Simulation summary

## SrAl2ZrO6 (space group P4/mmm), at 6 GPa
PBE results
m$_e$*: 0.61 mₑ

## La3YO6 (space group Pm), -1.5% biaxial strain in the (001) plane
SevenNet-0 (machine-learned potential) results
average volume per atom: 16 Å3/atom